Calculated properties

crystal & symmetry & method & result \\
\hline
C14 GdRu$_2$ & - & r2SCAN & magnetic moment on the gadolinium atom 7.18 μB \\
CuV$_2$Se$_2$S$_2$ & F$\bar{4}$3m, cubic & r2SCAN & magnetic moment on the vanadium atom 1.50 μB; magnetic moment on the selenium atom -0.10 μB; magnetic moment on the sulfur atom -0.10 μB \\
Tl4U3PuSe8 & R-3m & r2SCAN+rVV10 & magnetic moment on the uranium atom 2.59 μB; magnetic moment on the plutonium atom 4.99 μB \\
Na$_3$PdCr$_2$Se$_6$ & C2/m, monoclinic & r2SCAN & magnetic moment on the palladium atom -0.37 μB; magnetic moment on the chromium atom 2.91 μB \\
MnTi$_3$Se$_6$ & R$\bar{3}$, rhombohedral & r2SCAN & magnetic moment on the manganese atom 4.19 μB; magnetic moment on the selenium atom 0.04 μB \\
Sr8Mg2Au & C2/m & r2SCAN & magnetic moment on the magnesium atom 0.03 μB \\
ZrNiRhPd & Pmmm, orthorhombic & r2SCAN & magnetic moment on the zirconium atom -0.07 μB; magnetic moment on the nickel atom 0.47 μB; magnetic moment on the rhodium atom 0.18 μB; magnetic moment on the palladium atom 0.09 μB \\
FrHgAmSe$_3$ & Cmcm, orthorhombic & r2SCAN+rVV10 & magnetic moment on the americium atom 6.03 μB \\
Ca$_2$EuIrO$_6$ & R$\bar{3}$, rhombohedral & r2SCAN & magnetic moment on the europium atom 6.07 μB; magnetic moment on the iridium atom -0.93 μB; magnetic moment on the oxygen atom -0.15 μB \\
CaNiMnO(PO$_4$)$_2$ & Pnma, orthorhombic & r2SCAN+U & magnetic moment on the nickel atom -1.70 μB; magnetic moment on the manganese atom 2.35 μB \\
Mn$_2$Pt$_2$O$_7$ & Fd$\bar{3}$m, cubic & r2SCAN+U & magnetic moment on the manganese atom 3.93 μB; magnetic moment on the platinum atom -0.09 μB \\
FeRh$_5$Zn$_4$ & P4/mmm, tetragonal & r2SCAN & magnetic moment on the iron atom 3.45 μB \\
TaNbSe4 & P-6m2 & r2SCAN+rVV10 & magnetic moment on the tantalum atom 0.40 μB; magnetic moment on the niobium atom 0.54 μB \\
U$_2$Am$_3$O$_{10}$ & C2/m, monoclinic & r2SCAN+U & magnetic moment on the uranium atom 0.96 μB \\
Cs$_4$PuF$_{10}$ & C2/m, monoclinic & r2SCAN+U & magnetic moment on the plutonium atom 2.78 μB \\
Sr2Cu(BO3)2 & P21/c & r2SCAN & magnetic moment on the copper atom 0.66 μB \\